When the initial uptake of MoCl5 after the inhibitor 1,2,4-triazole (100 Pa; a full layer wherever it stays) on pristine W(110) compared with an amorphous Si3N4 surface carrying 4.3 NH2 and 4.3 NH groups per nm² (10 Pa precursor partial pressure) is calculated with transition-state theory on optB88-vdW//r2SCAN+rVV10 (no better than guessing on published processes) (remark: r2SCAN+rVV10 missed its lab check on sticking probabilities; first steps on ideal surfaces, not a film's selectivity; one patch of a glass that a learned potential made; the slab has a lower form; this approach missed its lab check on selectivity; uptake on Si3N4 may be too high; uptake on W(110) may be too high), the log10 of the uptake rate on W(110) over that on Si3N4 (250 °C) is 0.0.